DFT results

With hybrid DFT (HSE06), we obtain for Ag2SiP2 in I-42d a theoretical least direct gap of 0.63 eV and a theoretical band gap with spin-orbit coupling of 0.62 eV.

Calculations on MnCu2I4 in P-42m with hybrid DFT (HSE06) yield a theoretical least direct gap of 3.25 eV and a theoretical band gap with spin-orbit coupling of 3.12 eV.